r2SCAN+SOC gives Pt substituting for Cu in Au2CuIn2Sn (P-4m2) (1 in 4) a density of states within about 0.4 eV of the Fermi energy of 0.376 states/eV per atom.

MS1 predicts that Ru-site Pt (Pt<sub>Ru</sub>) (next to 3 Sb and 6 U) in URuSb (P-62m) (substituted fraction x = 1/9) (remark: doubtful: the run may have ended in a false, metastable or unconverged electronic or spin state) has a density of states within about 0.4 eV of the Fermi energy of 1.746 states/eV per atom, a DOS spin polarization near E<sub>F</sub> of 76.79 %, a net μ<sub>spin</sub> per cell of 20.6 μB and a largest on-site spin moment of 2.179 μB.

WC predicts that La2Ni2SbP (P-6m2) has a density of states within about 0.4 eV of the Fermi energy of 0.625 states/eV per atom.

mBEEF gives MgMoIr<sub>2</sub> (P4/mmm) a density of states within about 0.4 eV of the Fermi energy of 0.553 states/eV per atom.

DFT (LDA) gives Au substituting for Mg in MgRh4Zn2In (P4/mmm) (1 in 4) a density of states within about 0.4 eV of the Fermi energy of 0.576 states/eV per atom.

HSEsol predicts that the neutral Pt vacancy (V<sub>Pt</sub>) in La<sub>4</sub>Pt (I4/m) (supercell size: 25 atoms) has a density of states within about 0.4 eV of the Fermi energy of 1.092 states/eV per atom.

DFT-r2SCAN predicts that a neutral Pt-on-Au antisite defect (Pt<sub>Au</sub>) in Sc<sub>4</sub>Pt<sub>2</sub>AuAg (R-3m) (supercell size: 32 atoms) has a density of states within about 0.4 eV of the Fermi energy of 0.655 states/eV per atom.

DFT-HSE06 predicts that the neutral Ag vacancy (V<sub>Ag</sub>) (14-fold site) in Pd<sub>4</sub>Ag<sub>3</sub>Te (I4/mmm) (supercell size: 32 atoms) has a density of states within about 0.4 eV of the Fermi energy of 0.342 states/eV per atom.

WC predicts that Si substituting for In (next to 2 Ga and 10 In) in In6Ga (C2/m) (1 in 24) (remark: doubtful) has a density of states within about 0.4 eV of the Fermi energy of 0.415 states/eV per atom.

rVV10 gives a neutral Ge interstitial (Ge<sub>i</sub>) in Y<sub>2</sub>Ni<sub>4</sub>SnGe<sub>3</sub> (P-4m2) (supercell size: 30 atoms) a density of states within about 0.4 eV of the Fermi energy of 0.539 states/eV per atom.

DFT (LDA) gives Mo6CoRh (Pm-3) a density of states within about 0.4 eV of the Fermi energy of 1.239 states/eV per atom, a DOS spin polarization near E<sub>F</sub> of -5.37 % and a largest on-site spin moment of 0.756 μB.

TM predicts that a neutral Sc-on-Zr antisite in Sc2ZrZn (P4/mmm) (32-atom cell) has a density of states within about 0.4 eV of the Fermi energy of 1.056 states/eV per atom.

M11-L predicts that Mg4Pt2GaSi (P-6m2) has a density of states within about 0.4 eV of the Fermi energy of 0.172 states/eV per atom.

SCAN predicts that MgTaIr<sub>2</sub> (P4/mmm) has a density of states within about 0.4 eV of the Fermi energy of 0.496 states/eV per atom.

DFT-PBEsol gives Ir-site Fe (Fe<sub>Ir</sub>) in D019 WIr<sub>3</sub> (substituted fraction x = 1/18) a density of states within about 0.4 eV of the Fermi energy of 0.563 states/eV per atom, a DOS spin polarization near E<sub>F</sub> of 0.71 %, a net μ<sub>spin</sub> per cell of 0.119 μB and a largest on-site spin moment of 0.160 μB.

DFT-PBEsol gives TaTi<sub>3</sub>C<sub>4</sub> (Cmmm) a density of states within about 0.4 eV of the Fermi energy of 0.246 states/eV per atom.

optPBE-vdW predicts that HfCu<sub>8</sub>In<sub>3</sub> (Cm) has a density of states within about 0.4 eV of the Fermi energy of 0.286 states/eV per atom.

r2SCAN+SOC gives In substituting for Ga in Mg2Zn3Ga4 (Fmmm) (1 in 16) a density of states within about 0.4 eV of the Fermi energy of 0.320 states/eV per atom.

DFT-HSE06 gives NiAu<sub>4</sub>Zn<sub>3</sub> (P4/mmm) a density of states within about 0.4 eV of the Fermi energy of 0.278 states/eV per atom.

r2SCAN+D3(BJ)-ATM gives Ti<sub>6</sub>O<sub>7</sub> (C2/m) a density of states within about 0.4 eV of the Fermi energy of 0.386 states/eV per atom.

DFT-HSE06 gives Sn3Si7 (Imm2) a density of states within about 0.4 eV of the Fermi energy of 0.056 states/eV per atom.

DFT-PBEsol predicts that Al-site Sn (Sn<sub>Al</sub>) in Cr<sub>3</sub>Al (Pm-3n) (substituted fraction x = 1/8) has a density of states within about 0.4 eV of the Fermi energy of 0.682 states/eV per atom.

DFT-PBEsol predicts that Ba<sub>4</sub>Al<sub>4</sub>P<sub>4</sub>ON (Cmmm) has a density of states within about 0.4 eV of the Fermi energy of 0.393 states/eV per atom and a Ba<sub>2</sub>Al<sub>2</sub>P<sub>2</sub>O–Ba<sub>2</sub>Al<sub>2</sub>P<sub>2</sub>N mixing energy (I4/mmm endmembers as reference) of -7.882 meV atom⁻¹.

HSE12s gives Mn-site Rh (Rh<sub>Mn</sub>) in CrB-type manganese monoboride (substituted fraction x = 1/12) (remark: doubtful: it relaxed to a cell whose proportions differ from the given one's by over 8%) a density of states within about 0.4 eV of the Fermi energy of 0.188 states/eV per atom, a DOS spin polarization near E<sub>F</sub> of -3.14 %, a net μ<sub>spin</sub> per cell of 44.26 μB and a largest on-site spin moment of 4.177 μB.